Computed values

When non-crystalline Si₀.₇₁La₀.₁₉Sr₀.₁Ox is calculated with r2SCAN (remark: a learned potential made the glass), the static dielectric constant is 7.62.
We ran HSE06 on non-crystalline Te₀.₅₉₉Ge₀.₁₈Se₀.₁₃₁As₀.₀₉ (remark: a learned potential made the glass) and found that its calculated gap without tail states is 1.42 eV.
We ran r2SCAN on non-crystalline Se₀.₄₁As₀.₂₂S₀.₁₉Sb₀.₁₈ (remark: a learned potential made the glass) and found that its static dielectric constant is 17.1.
When amorphous Ga64Zn19Si17 oxide is calculated with r2SCAN (remark: a learned potential made the glass), the static dielectric constant is 10.7.
We ran r2SCAN with HSE06's shift on non-crystalline La₀.₄₁Y₀.₂₈Si₀.₁₇Hf₀.₁₄Ox (remark: a learned potential made the glass) and found that its calculated Tauc gap is 5.58 eV and its refractive index at 633 nm is 1.973.
We ran r2SCAN+rVV10 on non-crystalline Sn₀.₅Ga₀.₄₁Hf₀.₀₉Ox (remark: a learned potential made the glass) and found that its density is 6.531 g/cm³, its Young's modulus is 134 GPa, its mean coordination of the cations is 5.55, its mean bond length is 2.019 Å and its formation energy is -2.02 eV/atom.
When amorphous Ta55Ba45 oxide is calculated with r2SCAN (remark: a learned potential made the glass), the static dielectric constant is 14.6.
We ran r2SCAN with HSE06's shift on non-crystalline Al₀.₄Hf₀.₃₈Si₀.₂₂Ox (remark: a learned potential made the glass) and found that its calculated Tauc gap is 5.84 eV and its refractive index at 633 nm is 1.814.
We ran r2SCAN+rVV10 on non-crystalline SiH (atomic ratio Si:H = 61:39, 1.819 g/cm3) (remark: a learned potential made the glass) and found that its Young's modulus is 52.8 GPa, its mean coordination is 4.00, its mean bond length is 2.350 Å, its formation energy is 0.178 eV/atom and its pressure is 0.47 GPa.
When amorphous La69Zr20Nb11 oxide is calculated with r2SCAN+rVV10 (remark: a learned potential made the glass), the density is 5.991 g/cm³, the Young's modulus is 94.9 GPa, the mean coordination of the cations is 6.64, the mean bond length is 2.370 Å and the formation energy is -3.64 eV/atom.
When non-crystalline Se₀.₆₂Ge₀.₂₂As₀.₀₉S₀.₀₇ is calculated with r2SCAN (remark: a learned potential made the glass), the static dielectric constant is 7.70.
We ran r2SCAN with HSE06's shift on amorphous Hf73Sc27 oxide (remark: a learned potential made the glass) and found that its calculated Tauc gap is 5.48 eV and its refractive index at 633 nm is 2.080.
When non-crystalline silicon calcium magnesium aluminum oxynitride (Si₀.₅₅Ca₀.₁₈Mg₀.₁₈Al₀.₀₉O₀.₆₀₈N₀.₆₅₈) is calculated with r2SCAN+rVV10 (remark: a learned potential made the glass), the density is 2.948 g/cm³, the Young's modulus is 147 GPa, the mean coordination of the cations is 4.58, the mean bond length is 1.977 Å and the formation energy is -2.10 eV/atom.
When amorphous Ge24Sb22Si6Te34.6S13.4 is calculated with HSE06 (remark: a learned potential made the glass), the calculated gap without tail states is 1.43 eV.
We ran r2SCAN with HSE06's shift on non-crystalline In₀.₅Sn₀.₂₉Al₀.₂₁Ox (remark: a learned potential made the glass) and found that its refractive index at 633 nm is 2.019.
We ran r2SCAN with HSE06's shift on non-crystalline Te₀.₄₁Sb₀.₂₇Ge₀.₁₈Sn₀.₁₄ (remark: a learned potential made the glass) and found that its refractive index at 1550 nm is 5.313.
When non-crystalline Se₀.₅₉Si₀.₂₄Ge₀.₁₇ is calculated with r2SCAN+rVV10 (remark: a learned potential made the glass), the density is 3.767 g/cm³, the Young's modulus is 19.0 GPa, the mean coordination is 2.79, the mean bond length is 2.369 Å and the formation energy is -0.291 eV/atom.
When non-crystalline Ge₀.₃₇Se₀.₃As₀.₂₈Sb₀.₀₅ is calculated with r2SCAN with HSE06's shift (remark: a learned potential made the glass), the refractive index at 1550 nm is 4.134.
We ran r2SCAN on non-crystalline La₀.₃₉Sc₀.₃₉Hf₀.₂₂Ox (remark: a learned potential made the glass) and found that its static dielectric constant is 21.9.
When non-crystalline Si₀.₇₁B₀.₂₄P₀.₀₅Ox is calculated with r2SCAN (remark: a learned potential made the glass), the static dielectric constant is 3.69.
We ran r2SCAN+rVV10 on non-crystalline Ti₀.₆₄Al₀.₃₁Ge₀.₀₅Ox (remark: a learned potential made the glass) and found that its density is 3.815 g/cm³, its Young's modulus is 138 GPa, its mean coordination of the cations is 5.31, its mean bond length is 1.901 Å and its formation energy is -3.18 eV/atom.
When amorphous Co73Zr15B12 is calculated with r2SCAN (remark: a learned potential made the glass), the density is 8.115 g/cm³, the mean coordination is 12.0, the mean bond length is 2.552 Å and the formation energy is -0.0502 eV/atom.
We ran r2SCAN on non-crystalline Se₀.₄₅S₀.₂₅Ge₀.₁₈As₀.₁₂ (remark: a learned potential made the glass) and found that its static dielectric constant is 7.56.
We ran r2SCAN on a-Ti₀.₅₅Ta₀.₃Cu₀.₁₅ (remark: a learned potential made the glass) and found that its density is 8.922 g/cm³, its mean coordination is 12.4, its mean bond length is 2.875 Å and its formation energy is 0.115 eV/atom.